Calculated properties

When Ga4NAs2P (R3m) (at 7.5 GPa) is calculated with DFT-LDA, the DOS near E$_F$ (about ±0.2 eV) is 0.061 states/eV per atom. When Cu2InBi3 (Amm2) is calculated with SOGGA, the DOS near E$_F$ (about ±0.2 eV) is 0.404 states/eV per atom. We ran DFT-LDA on hexagonal YCu$_3$B$_2$ (P6/mmm) and found that its DOS near E$_F$ (about ±0.2 eV) is 0.548 states/eV per atom. We ran HSE06 hybrid DFT on trigonal CGeSi (P-3m1) and found that its DOS near E$_F$ (about ±0.2 eV) is 0.103 states/eV per atom. We ran DFT-LDA on tetragonal VMnFe (P4/nmm) (remark: doubtful: the cell isn't fully relaxed) and found that its DOS near E$_F$ (about ±0.2 eV) is 1.037 states/eV per atom, its spin polarisation of the electronic states near the Fermi level is 0.41 % and its maximum local spin moment is 0.909 Bohr magnetons. When Mg2Au3Ag4 (C2/m) (at 5 GPa) is calculated with r2SCAN meta-GGA, the DOS near E$_F$ (about ±0.2 eV) is 0.225 states/eV per atom. When CeAuOS (Cmme) is calculated with DFT (PBEsol), the DOS near E$_F$ (about ±0.2 eV) is 1.734 states/eV per atom, the spin polarisation of the electronic states near the Fermi level is 77.55 % and the maximum local spin moment is 0.728 Bohr magnetons. We ran LAK on hexagonal MoRh$_3$Co$_2$ (P-6m2) and found that its DOS near E$_F$ (about ±0.2 eV) is 0.700 states/eV per atom, its spin polarisation of the electronic states near the Fermi level is -28.00 % and its maximum local spin moment is 2.117 Bohr magnetons. When hexagonal Mn$_4$C$_2$PSe (P-6m2) is calculated with BEEF-vdW, the DOS near E$_F$ (about ±0.2 eV) is 0.593 states/eV per atom, the spin polarisation of the electronic states near the Fermi level is -28.78 % and the maximum local spin moment is 2.293 Bohr magnetons. We ran DFT (PBEsol) on VRh (P4/mmm) and found that its DOS near E$_F$ (about ±0.2 eV) is 1.077 states/eV per atom and its Fermi-surface average of v$_F$ is 4.431 10⁵ m/s. We ran mBEEF on Hf4FeCu3 (Pmmm) and found that its DOS near E$_F$ (about ±0.2 eV) is 0.886 states/eV per atom. We ran DFT (PBEsol) on tetragonal Pd$_5$ZnBi (P4/mmm) (biaxially strained by +1% in the (001) plane) (remark: doubtful) and found that its DOS near E$_F$ (about ±0.2 eV) is 0.564 states/eV per atom.